TiSiC2 in P-4m2, No. 115
functional: PBE0
remark: doubtful: it includes the strain energy of another functional's geometry
energy of mixing ΔE_mix (reference states: SiC and TiC, both in space group F-43m): 172.8 meV/atom